First-principles data

formula & symmetry & case & functional & volume [Å³ per atom] \\
\hline
PbSnAu$_{2}$Ag$_{2}$O$_{4}$ & C2 & +1% biaxial strain parallel to (001) & r2SCAN & 17.6 \\
CoMn & R-3m & - & PBEsol & 10.1 \\
MgAg2SnS4 & P-42m & -1% biaxial strain in the (001) plane & r2SCAN+D3(BJ)-ATM & 23.4 \\
CdPb$_{2}$S$_{2}$Se & P$\bar{3}$m1 & pressure: 1 GPa & r2SCAN & 24.9 \\